Simulation summary

Task: estimate the DFT-PBE result for LaIrSi3 (I4mm).
Answer: net magnetic moment μ 0.00 μB/atom